crystal  symmetry  case  method  remark  density of electronic states g(E) within roughly 0.4 eV on either side of the Fermi level [states/eV per atom]
In4Au3SnBi  P3m1, #156  -  rev-vdW-DF2  -  0.368
Y2NO  R-3m  As substituting for N, 1 in 7  DFT-LDA  -  0.260
Cs2KVCl6  Fm-3m, #225  vanadium-site chromium (Cr(V)), 1 in 4  vdW-DF-C09  doubtful: the average over energy may be far from the value at the Fermi level itself, and can even change the other way  0.313
Ti2ZnN MAX phase  -  zinc-site palladium (PdZn), 1 in 8  DFT-LDA  -  0.606
copper(III) fluoride  Im-3, #204  copper-site platinum (PtCu), 1 in 8  r2SCAN+D3(BJ)  -  0.427
Co3Rh2NiAl6  Immm, #71  -  DFT (PBEsol)  doubtful: the average over energy may be far from the value at the Fermi level itself, and can even change the other way  0.479
MgCu2SnTe4  P-42m, #111  -  DFT (r2SCAN)  doubtful: the average over energy may be far from the value at the Fermi level itself, and can even change the other way  0.188
BaZnSn2  C2/c  Au substituting for Zn, 1 in 8  r2SCAN+D3(BJ)  -  0.286